Calculated properties

* RbKReH9 [Pnma]: DFT-r2SCAN NN Re–H separation 1.67 angstrom, NN Rb–H separation 2.76 angstrom, NN K–H separation 2.80 angstrom
* Rb4RhSbCl12 [P4/mmm]: r2SCAN+rVV10 shifted to the HSE06 gap ordinary refractive index at 589 nm 1.70, n (E ∥ c, λ = 589 nm) 1.63